Computed values

formula  system  method  remark  ¹⁷O quadrupole coupling C_Q (eQV_zz/h) [MHz]  η_Q
a-InGaZnO (In:Ga:Zn = 3:2:1)  O atom (bonded to 1 In and 3 Ga at 1.90 to 2.22 Å), defect-free, quenched sample 4  r²SCAN  such values missed their lab check; a learned potential made the glass  3.89  0.39